Task: estimate the r²SCAN+rVV10 result for the etch step (*Si)GeHF2 + HF(g) → *SiH + GeHF3(g) (HF breaking the last Ge-Si back bond) on Si(111) surface with each topmost Si atom bonded to one H atom (1.15 nm² surface cell) (remark: its k-points omit Γ, so the gap may be too wide).
Answer: calculated E_g of the thin slab before reaction, surface states included 1.43 eV, calculated band gap of the thin slab at the transition state, including surface states 1.44 eV and calculated electronic band gap of the thin slab model at the end of the step, including surface states, with any evolved gas removed 1.43 eV

Task: estimate the HSE06-D3(BJ)//r²SCAN+rVV10 result for the etch step (*O)3Si(CH3) + HCl(g) → (*O)2SiCl(CH3) + *OH (HCl breaking the Si-O back bond) on non-crystalline SiO2 carrying 4.1 Si-CH3 moieties per nm² (initial d(Si-O) = 1.62, 1.64, 1.67 Å and d(Si-C) = 1.85 Å at the reacting Si, 1.62 Å bond broken, cell area 1.45 nm²) (remark: one patch of a glass that a learned potential made; one site of one small amorphous model; the saddle covers only part of the step).
Answer: calculated band gap of the thin slab at the transition state, including surface states 6.72 eV